DFT results

Calculations on dissolved Y in NbN (P-6m2) (rich limits set by the pure elements or spontaneous vacancies, ignoring other compounds) with RPBE on r²SCAN geometries (remark: the same calculation in r2SCAN missed its lab check) yield an equilibrium activation energy of diffusion by Nb vacancies, from its most stable site (Nb-rich) of 5.29 eV and an equilibrium activation energy of diffusion by Nb vacancies, from its most stable site (N-rich) of 3.38 eV.